Sc3VC3 (space group Cmcm) by r2SCAN meta-GGA -> ħω_p 1.08 eV, RMS Fermi velocity 2.83 ×10⁵ m/s, ρλ 134 ×10⁻¹⁶ Ω m², plasma frequency along the direction where it is lowest 0.59 eV, maximum plasma energy ħω_p 1.42 eV, ρλ along the most favorable axis 79.5 ×10⁻¹⁶ Ω m²
Ba$_{2}$Ag$_{2}$In (space group C2/m) by r2SCAN meta-GGA -> ħω_p 2.50 eV, RMS Fermi velocity 3.90 ×10⁵ m/s, ρλ 33.2 ×10⁻¹⁶ Ω m², plasma frequency along the direction where it is lowest 1.86 eV, maximum plasma energy ħω_p 2.88 eV, ρλ along the most favorable axis 25.2 ×10⁻¹⁶ Ω m²